Computed values

| crystal | symmetry | system | theory | DOS within ~0.4 eV of EF [states/eV per atom] |
|---|---|---|---|---|
| ScPd₅In₂ | I4/mmm, No. 139 | neutral scandium on the indium site, supercell size: 32 atoms | DFT (PBEsol) | 0.324 |